{"formula": "SrIr3Ga2", "sg": "P6/mmm", "xc": "HSE", "remark": "doubtful", "density of states within about 0.2 eV of the Fermi level [states/eV per atom]": 0.324}